Simulation summary

| Formula | Space group | Case | Theory | Result |
|---|---|---|---|---|
| orthorhombic RhPtMg₄ | Cmmm | - | PBEsol+DMFT | largest long-lived d-shell local moment in the paramagnetic state 0.042 μB; largest unscreened (instantaneous) d-shell local moment 0.943 μB; effective mass enhancement 1.038 |
| orthorhombic Ag₃Co₃Ru₂ | Pmm2 | - | PBEsol+DMFT | largest long-lived d-shell local moment in the paramagnetic state 1.077 μB; largest unscreened (instantaneous) d-shell local moment 1.733 μB; effective mass enhancement 2.308 |
| tetragonal Ni₅Ir₄ | I4/mmm | - | PBEsol+DMFT | largest long-lived d-shell local moment in the paramagnetic state 0.432 μB; largest unscreened (instantaneous) d-shell local moment 1.058 μB; effective mass enhancement 1.585 |
| tetragonal NiPt₂Ta | I4/mmm | - | PBEsol+DMFT | largest long-lived d-shell local moment in the paramagnetic state 0.088 μB; largest unscreened (instantaneous) d-shell local moment 1.016 μB; effective mass enhancement 1.208 |
| cubic Co (cobalt metal) | Pm3̄n | - | PBEsol+DMFT | largest long-lived d-shell local moment in the paramagnetic state 0.950 μB; largest unscreened (instantaneous) d-shell local moment 1.658 μB; effective mass enhancement 2.536 |
| tetragonal Ni₄MnY₂P₃ | P4̄m2 | - | PBEsol+DMFT | largest long-lived d-shell local moment in the paramagnetic state 3.287 μB; largest unscreened (instantaneous) d-shell local moment 3.486 μB |
| hexagonal SnCoMg₂ | P6₃/mmc | -0.5% biaxial strain in the (0001) plane | PBEsol+DMFT | largest long-lived d-shell local moment in the paramagnetic state 0.185 μB; largest unscreened (instantaneous) d-shell local moment 1.317 μB; effective mass enhancement 1.361 |
| hexagonal TiN (titanium(III) nitride) | P6̄m2 | on the lattice of MoN | PBEsol+DMFT | largest long-lived d-shell local moment in the paramagnetic state 0.246 μB; largest unscreened (instantaneous) d-shell local moment 1.434 μB; effective mass enhancement 1.313 |
| rhombohedral Co₂Sb₃ | R3̄c | on the lattice of Mo2Sb3 | PBEsol+DMFT | largest long-lived d-shell local moment in the paramagnetic state 0.224 μB; largest unscreened (instantaneous) d-shell local moment 1.407 μB; effective mass enhancement 1.354 |
| FeCu3 | Cmcm | - | PBEsol+DMFT | largest long-lived d-shell local moment in the paramagnetic state 2.454 μB; largest unscreened (instantaneous) d-shell local moment 2.640 μB |
| trigonal WMoSi₂C₄ | P3m1 | - | PBEsol+DMFT | largest long-lived d-shell local moment in the paramagnetic state 0.201 μB; largest unscreened (instantaneous) d-shell local moment 1.748 μB; effective mass enhancement 1.076 |
| orthorhombic Ni₂PtCo₃W₂ | Pmm2 | - | PBEsol+DMFT | largest long-lived d-shell local moment in the paramagnetic state 0.124 μB; largest unscreened (instantaneous) d-shell local moment 1.463 μB; effective mass enhancement 1.215 |